Computed values

MnAgIn2S4 [I-42m, No. 121] was studied in HSE06, where its magnetic moment per atom equals 0.56 Bohr magnetons per atom.

Pd12AuIn3 [P4/mmm, No. 123] was studied in PBEsol, where its average DOS within approximately ±0.4 eV of the Fermi level equals 0.808 states/eV per atom.

Within PBEsol, Ru substituting for Nb in NbCo2 [Fd-3m] (1 in 8) is found to have an average DOS within approximately ±0.4 eV of the Fermi level of 1.486 states/eV per atom, an electron spin polarization in an energy window around EF of -6.52 % and a highest spin moment of any atom of 0.235 μB.

Within PET-OMat-S (machine-learned potential), ScRuIn [I4mm, No. 107] is found to have a formation energy of -0.41 eV atom⁻¹.

Within r²SCAN+D3(BJ)-ATM, a nanosheet of MoSSe [Pmmn, No. 59] (4-layer) is found to have a conduction band minimum below the vacuum level of 4.29 eV.

Within HSE06, Pb substituting for Na in Na2HgSe2 [I4/mmm] (1 in 10) is found to have a theoretical maximum gap around the Fermi energy of 1.125 eV, a theoretical HOMO-LUMO gap of 0.425 eV, a net spin magnetization integrated over the cell of 1 μB and a highest spin moment of any atom of 0.185 μB.

Within PBEsol, the (100) surface of Pt2GeSn [Pmmn] (4.0 Å film) is found to have a surface energy γ of 0.94 J m⁻².

A neutral Sn self-interstitial in Sn5Ge10Si [P3m1, No. 156] (simulation box of 48 atoms) was studied in PBEsol (remark: doubtful: a reported test of magnetic order or of stability may not show what is said of it), where its largest displacement magnitude among host-lattice atoms equals 3.250 angstrom.

An Al atom occupying a Zn lattice site in Rb2MgZnF6 [P4/mmm, No. 123] (substituted fraction x = 1/4) was studied in r²SCAN, where its cell length a equals 5.805 angstrom, its length of lattice vector c equals 4.107 angstrom, its average distance from the dopant site to its 6 nearest neighbors equals 1.844 angstrom and its per-atom volume change ΔV/V0 equals 1.816 %.

Within r²SCAN+D3(BJ), the (11-20) surface of Nb2V2CN3 [P3m1] (7.2 Å film) (remark: doubtful: it includes the strain energy of another functional's geometry) is found to have a surface energy γ of 3.17 J m⁻².

Within HSE06, the (11-20) surface plane of InBSb2 [P3m1, No. 156] (film thickness 8.1 Å) (remark: doubtful: this k-mesh is coarse for a metal) is found to have a valence band maximum below the vacuum level of 4.74 eV.

The (10-10) surface plane of NiCuSb2 [P-3m1, No. 164] (film thickness 3.5 Å) was studied in r²SCAN, where its nearest-neighbor distance averaged over all atoms equals 2.534 angstrom, its slab thickness d between the centres of the outermost atoms equals 1.939 angstrom and its minimum nearest-neighbour distance equals 2.527 angstrom.

Mn3Ir2Se8 [C2/m, No. 12] was studied in PBEsol (remark: not the ground state), where its average DOS within approximately ±0.4 eV of the Fermi level equals 0.446 states/eV per atom, its electron spin polarization in an energy window around EF equals -3.77 % and its highest spin moment of any atom equals 4.205 μB.

Within r²SCAN, a Hf atom occupying a Sc lattice site (next to 4 Au and 4 Cu) in Sc3Au2Cu [P-3m1, No. 164] (16.7% Hf doping) is found to have an average DOS within approximately ±0.4 eV of the Fermi level of 0.724 states/eV per atom.

Within LDA, Nb3Ag [Fm-3m, No. 225] is found to have a compression modulus of 192 GPa.

Within PBEsol, a N atom occupying an O lattice site in rutile-type RuO2 (substituted fraction x = 1/16) is found to have a substitution energy of 2.26 eV.